Computed values

At the HSEsol level, a two-dimensional (2D) nanosheet of Sn2Pt2S4TeSe3 (remark: doubtful: it includes the strain energy of another functional's geometry) shows an energy of mixing from SnPtS2Se2 and SnPtS2Te2 as such sheets of 1.924 meV/atom.